{"compound": "film of L12 VRh₃(111) on rhombohedral Sr₃P₂O₈(0001)", "method": "r²SCAN+rVV10", "remark": "this method failed a lab check: work of separation", "W_sep [J/m²]": 0.806}
{"compound": "P-3m1 PtSe2(0001) on P63/mmc Mg(10-10), fit 4", "method": "r²SCAN+rVV10", "W_sep [J/m²]": 0.934, "minimum interfacial distance [angstrom]": 2.58, "work function of the film minus that of the substrate [eV]": 1.30}
{"compound": "film of cubic LaRh₂(110) on orthorhombic AlGaN₂(100) [wurtzite (11-20)]", "method": "r²SCAN+rVV10", "minimum interfacial distance [angstrom]": 2.13, "interfacial dipole [eV]": -1.08}
{"compound": "film of tetragonal ZrO₂(101) on InSe(0001) [P6̄m2]", "method": "r²SCAN+rVV10 with HSE06 band edges", "valence band offset ΔE_v (positive if lower in the substrate) [eV]": -2.22, "conduction band offset ΔE_c (positive if lower in the substrate) [eV]": 2.38}
{"compound": "film of GaSe(0001) [P6₃/mmc] on rhombohedral Ge₄As₂Te₇(0001)", "method": "r²SCAN+rVV10 with HSE06 band edges", "valence band offset ΔE_v (positive if lower in the substrate) [eV]": -0.866}
{"compound": "film of spinel MgIn₂S₄(100) on tetragonal LaCuOS(001)", "method": "r²SCAN+rVV10", "W_sep [J/m²]": 0.897, "minimum interfacial distance [angstrom]": 2.14}
{"compound": "Fm-3m Au(100) on Pmmm KAuO2(010)", "method": "r²SCAN+rVV10", "remark": "this method failed a lab check: work of separation", "W_sep [J/m²]": 0.381}
{"compound": "Cu₄Al(100) surface", "space_group": "P2₁3", "method": "r2SCAN meta-GGA", "electron work function [eV]": 4.5}